Calculated properties

InGaN2 (P-4m2, #115) (-1.2% [001] uniaxial strain) was studied in DFT (PBEsol), where its elastic constant C33 equals 213.9 GPa, its elastic constant C44 equals 105.1 GPa, its energy relative to the unstrained cell equals 0.775 meV/atom, its Poisson's ratio (Hill average) equals 0.304, its longitudinal speed of sound in a polycrystal equals 6.235 km/s and its transverse speed of sound in a polycrystal equals 3.311 km/s. Within DFT (PBEsol), TaWRuC (P-6m2) is found to have an elastic constant C33 of 560.3 GPa, an elastic constant C44 of 102.3 GPa, a Poisson's ratio (Hill average) of 0.307, a longitudinal speed of sound in a polycrystal of 5.655 km/s, a transverse speed of sound in a polycrystal of 2.985 km/s and an elastic Debye temperature of 421.4 K. alpha-aluminium trifluoride was studied in DFT (PBEsol), where its elastic constant C33 equals 169.2 GPa, its elastic constant C44 equals 74.05 GPa, its longitudinal speed of sound in a polycrystal equals 6.263 km/s, its transverse speed of sound in a polycrystal equals 4.450 km/s and its elastic Debye temperature equals 644.6 K. TiSiC2 (P-4m2, #115) was studied in DFT (PBEsol), where its elastic constant C33 equals 307.7 GPa, its elastic constant C44 equals 64.55 GPa, its Poisson's ratio (Hill average) equals 0.333, its longitudinal speed of sound in a polycrystal equals 8.988 km/s, its transverse speed of sound in a polycrystal equals 4.496 km/s and its elastic Debye temperature equals 663.7 K.